amorphous InGaZnO4, Zn atom (bonded to 4 O; 3.79 Å from the defect) at an O vacancy holding one H (charge +1; as H on metal; the missing O was bonded to 2 Ga and 1 Zn; nearest metals Ga at 1.8 Å, Zn at 1.8 Å, Ga at 2.9 Å, Zn at 3.8 Å and Ga at 3.9 Å) | DFT-r2SCAN (remark: not checked against measurements; a learned potential made the glass; without the cell's charged background, about 0.2 eV higher per unit of positive charge; with the core hole its sign may differ) | initial-state ΔBE(Zn 1s) vs. the Zn mean in the defect-free film 0.37 eV | initial-state zinc 1s core-electron binding energy minus that of the same atom without the defect 0.22 eV
methylated amorphous SiO2 (a model of SiOCH), with 2.8 Si-CH3 and 1.4 OH per nm², inhibitor layer of hexafluoroacetylacetone (enol) (bound by Hhfac + OH* → C5HO2F6* + H2O), 1.45 nm² cell | optB88-vdW//r2SCAN+rVV10 (remark: r2SCAN+rVV10 missed its lab check on layers' densities and losses; another form might fill its gaps; one patch of a glass that a learned potential made; the slab may have a lower form; this layer may not form) | number of molecules per unit area at saturation (until sites run out or further molecules gain over 0.6 eV less than the first) 0.7 molecules per nm²
a-HfO2 slab with 6.7 surface OH per nm², reaction O-H* + HfCp(NMe2)3 → O-Hf(C5H5)(NMe2)2* + HNMe2 (HfCp(NMe2)3 = (cyclopentadienyl)tris(dimethylamido)hafnium) at a full inhibitor layer of hexafluoroacetylacetone (enol) (bound by Hhfac + OH* → C5HO2F6* + H2O; 2.5 per nm²), surface cell area 1.19 nm², p = 10 Pa | transition-state theory on HSE06-D3(BJ)//r2SCAN+rVV10 (remark: not checked against measurements; from a constrained structure, not a true saddle; one patch of a glass that a learned potential made; the final products' energy is unknown; with estimated vibrations) | log10 of the net rate per site in s⁻¹ at 150 °C, ignoring competing reactions -59.7 | log10 of the net rate per site in s⁻¹ at 250 °C, ignoring competing reactions -49.6 | log10 of the net rate per site in s⁻¹ at 350 °C, ignoring competing reactions -42.8